the gas-phase reaction Al(OtBu)3 → Al(OH)(OtBu)2 + Me2C=CH2 by transition-state theory on ωB97M(2)//PBE0-D3(BJ) (remark: not checked against measurements) => common logarithm of the unimolecular rate coefficient in the high-pressure limit (s⁻¹), 200 °C -13.8, common logarithm of the unimolecular rate coefficient in the high-pressure limit (s⁻¹), 300 °C -8.9, common logarithm of the unimolecular rate coefficient in the high-pressure limit (s⁻¹), 400 °C -5.4
intermediate in the aqueous cleavage of the Si-H bond of Si(SiH3)(OH)2-H (a cluster model of silicon) by water, 3 further explicit waters, in pure water, associative path; at this point: adduct by ωB97M-V/SMD//B3LYP-D4 => Wiberg bond index (WBI) for the Si-H bond to the departing group 0.73, IAO-derived charge of the silicon center 1.27 e, IAO charge on the leaving H -0.32 e
fragmentation of an isolated ScI2(OH) molecule into ScI2⁻ and OH upon electron attachment by B2GP-PLYP-D3(BJ)//ωB97X-D3(BJ) (remark: not checked against measurements) => thermochemical onset at 0 K 3.94 eV
adsorbate-free hexagonal La2O3(0001), Hf atom (in C6H18HfN3; bonded to 3 N, and to 2 O of the surface) of the adsorbed product of the step Hf(NMe2)4 → Hf(NMe2)3* + NMe2*, coverage 0.83 per nm² by PBEsol ΔSCF on r²SCAN+rVV10 geometries (remark: not checked against measurements; the product may have lower forms; a little less sure, as it converged slowly; less sure for a transition metal in a compound) => Hf 4f7/2 binding energy shift relative to Hf bonded to 4 N in gas-phase Hf(NMe2)4 -0.95 eV
OH-terminated amorphous Al2O3 (7.2 OH nm⁻²), reaction [C4H12NSi]* + Ru(tmm)(CO)3 → [C4H12NSi]Ru(tmm)(CO)2* + CO (Ru(tmm)(CO)3 = tricarbonyl(trimethylenemethane)ruthenium) at a full inhibitor layer of bis(dimethylamino)dimethylsilane (bound by SiMe2(NMe2)2 + H* → SiC4H12N* + C2H7N; 1.8 per nm²), less one molecule per cell,, 1.11 nm² cell by ωB97M-V//r²SCAN+rVV10 (remark: not checked against measurements; an unconfirmed saddle; one patch of a glass that a learned potential made; the slab has a lower form) => apparent barrier (transition state vs. separated reactants) 1.18 eV, activation energy from the adsorbed state 2.05 eV
the gas-phase dissociative ionization e⁻ + CuO → Cu + O⁺ + 2 e⁻ by PBE0-D3(BJ)//ωB97X-D3(BJ) (remark: not checked against measurements) => thermochemical onset at 0 K 16.53 eV
(Al + F)-doped rutile TiO2 (8-f.u. cell, 1 Ti replaced with Al, 1 O replaced with F), lowest arrangement found, (110) film at +2% biaxial strain, space group P1 by PBEsol (remark: not checked against measurements) => elastic strain energy relative to the stress-free state 34.8 meV per formula unit, average in-plane stress σ_avg (> 0 for tension) 7.9 GPa
TaF5/Ge(100)-p(2×2), clean surface with buckled dimers, coverage 0.78 per nm², intact by rev-vdW-DF2//r²SCAN+rVV10 (remark: the same calculation in r2SCAN+rVV10 missed its lab check; counts from the monomer, though the vapour can be largely dimers) => adsorption energy E_ads (negative = exothermic) -0.79 eV
removal of one chlorine atom from an isolated AlCl(OH)2 molecule to leave Al(OH)2 by r²SCAN-D4//ωB97X-D3(BJ) (remark: not checked against measurements) => bond dissociation energy at 0 K 5.00 eV
4-layer stack of InSe in AbbA BccB CbbC BaaB stacking, sites lettered from the bottom, anions in capitals by optB86b-vdW (remark: not checked against measurements) => unit-cell parameter frozen at the single-layer value 4.022 Å, interlayer adhesion energy per interface 18.72 meV/Å^2, change in electrostatic potential from the bottom vacuum to the top vacuum -14.8 mV, out-of-plane 2D polarisation (positive upwards) -0.131 pC/m
gaseous TaCl, name: tantalum monochloride by binary-encounter-Bethe (BEB) theory on Hartree-Fock orbitals with an ωB97M-V threshold (remark: not checked against measurements; its ionization threshold is unsure; Hartree-Fock's electronic state may differ from DFT's; a ground state's spin is unsure) => maximum total electron-impact ionization cross section 8.63 Å², electron energy E_max at peak ionization cross section 60 eV
gaseous SiMe3(dmae)⁺, doublet, cation of: (2-dimethylaminoethoxy)trimethylsilane by ωB97X-D3(BJ) => distance between the central Si atom and a coordinating C atom 1.853 Å, Si–O distance 1.703 Å, Si–N distance 4.454 Å, minimum bond angle θ(C–Si–C) 111 deg, largest angle subtended at Si by two C atoms 113 deg, narrowest C–Si–N angle 101 deg
(100)-oriented cubic cobalt monosilicide surface in P213, no. 198, outer planes as cut: Co/Si/CoSi/Co at depths of 0.0/0.1/0.9/2.2 Å by optB88-vdW//rev-vdW-DF2 (remark: not checked against measurements) => specific surface energy 1.95 J m-2
orthorhombic disilicon dinitride oxide in Cmc21, no. 36, Sn_Si center, net spin 1 μB at charge -1 and 0 μB at charge -2 by r2SCAN (remark: one charge is never the lowest (negative U); this method missed its lab check) => transition level ε(−1/−2) measured from the VBM 3.81 eV, transition level ε(−1/−2) measured down from the CBM 1.82 eV
tetragonal P42/nmc Hf0.5Zr0.5O2 co-doped with Ta on 6.25% of cation sites and N on 3.12% of anion sites, stress-free, one quasi-random Hf15Zr15Ta2O62N2 cell by HSE06 (remark: not checked against measurements; the tetragonal cell is distorted, and is tetragonal only on average) => calculated E_gap (counting any defect levels) 5.33 eV
gaseous [CuI]2, name: copper monoiodide dimer by ωB97M-V//ωB97X-D3(BJ) => I 5p weight in the hole orbital created by vertical ionization 61 %, Cu 3d weight in the hole orbital created by vertical ionization 36 %, root-mean-square orbital radius r_rms of the electron removed by vertical ionization 2.3 Å
a-GaZnO (Ga:Zn = 2:1), Ga atom (neighbours O at 1.81, 1.85, 1.88 and 1.94 Å; nearest metal Ga at 2.79 Å; 4.61 Å from the defect) at an O vacancy holding one H (charge 0; as H on metal; the missing O was bonded to 2 Ga and 1 Zn; nearest metals Zn at 1.9 Å, Ga at 2.0 Å, Ga at 2.5 Å, Ga at 2.7 Å and Ga at 3.2 Å) by HSE06 on r²SCAN geometries (remark: not checked against measurements; a learned potential made the glass; this method's Ga and In couplings were 30 to 70% too small in two measured radicals; the isotropic part lacks core polarization; this form is never the stable one in HSE06) => ⁶⁹Ga isotropic hyperfine coupling constant 19.7 MHz, principal hyperfine parameter Aii(⁶⁹Ga), smallest by absolute value 18.7 MHz, ⁶⁹Ga hyperfine coupling Ayy (intermediate-magnitude principal value) 19.5 MHz, principal ⁶⁹Ga HFCC (largest in magnitude) 21.1 MHz
aqueous cleavage of the Si-O bond of SiH-O at a corner of the cage Si4O6, whose other corners bear H (a cluster model of hydrogen silsesquioxane) by F⁻, 3 further explicit waters, etchant at 1 mol/L, associative path by ωB97M-V/SMD//B3LYP-D4 (remark: this method missed its lab check) => complexation free energy at 25 °C (reactant complex minus separated reactants) 43.7 kJ mol⁻¹, ΔG(INT) vs. separated reactants (adduct, 25 °C) -3.3 kJ mol⁻¹, Gibbs free energy change ΔG on going from the separated reactants to the second TS (Si–O scission) at 25 °C 2.4 kJ mol⁻¹, ΔG(separated reactants → product complex) at 25 °C -57.5 kJ mol⁻¹
reaction TaCpN* → TaN* + (Cp)* on N-terminated ε-TaN(10-11) by rev-vdW-DF2 (remark: this method puts whole depositions too far uphill) => ΔrE for separately adsorbed species 0.73 eV
gas-phase reaction Si(NiPr2)(OMe)3 → Si(NHiPr)(OMe)3 + propene by transition-state theory on PBE0-D3(BJ) (remark: not checked against measurements) => common logarithm of the unimolecular rate coefficient in the high-pressure limit (s⁻¹), 200 °C -18.9, common logarithm of the unimolecular rate coefficient in the high-pressure limit (s⁻¹), 300 °C -13.3, common logarithm of the unimolecular rate coefficient in the high-pressure limit (s⁻¹), 400 °C -9.3
amorphous multicomponent oxide with In, Ga and Zn cations in a mole ratio of 2:2:1, O atom (bonded to 3 Ga at 1.81 to 1.90 Å), defect-free, quenched sample 2 by LAK on r²SCAN geometries (remark: such values missed their lab check; a learned potential made the glass) => electric quadrupole coupling constant C_Q of the O-17 nucleus 5.52 MHz
ionizing collision of an electron with a free CHClBr molecule producing CHCl + Br⁺ + 2e by PBE0-D3(BJ)//ωB97X-D3(BJ) (remark: not checked against measurements; a ground state's spin is unsure) => thermochemical onset at 0 K 15.02 eV
gas-phase reaction MoF5(OEt) → MoF5 + OEt by a collision-limit estimate on PBE0-D3(BJ) (remark: not checked against measurements) => log10 of the upper-bound first-order rate constant (s⁻¹) in the high-pressure limit at 200 °C -7.7, log10 of the upper-bound first-order rate constant (s⁻¹) in the high-pressure limit at 300 °C -2.8, log10 of the upper-bound first-order rate constant (s⁻¹) in the high-pressure limit at 400 °C 0.6
Ir(111)-(2×2) with 0.25 ML of O in fcc sites, C atom (in C2H5Ga; bonded to 3 H and C) of reacted GaEt3 (split into C2H5Ga (on Ir and O), C2H5 (on O) and C2H5 (on Ir)), coverage 0.98 per nm² by r²SCAN ΔSCF on r²SCAN+rVV10 geometries (remark: its lab check passed, but had no case like this; other products may be lower) => C 1s core-electron binding energy (CEBE) from EF on a scale anchored to one measured line 284.03 eV